First-principles data

1. bare Ir(111), surface Ir atom (bonded to H and 9 Ir, and to Si of the adsorbate; 0.2 Å above the adsorbate-free surface's top heavy atom) beside reacted SiH2(NHtBu)2 (split into C8H20N2Si (on Ir) and 2 × H (on Ir)), coverage 0.63 per nm²: r2SCAN+rVV10 (remark: other products may be lower) interatomic distance between bonded Ir and H atoms 1.70 Å, Ir-Ir bond length (min) 2.71 Å, maximum bond distance r_max(Ir–Ir) 2.79 Å, distance from surface Ir to the bonded Si atom of the adsorbate 2.32 Å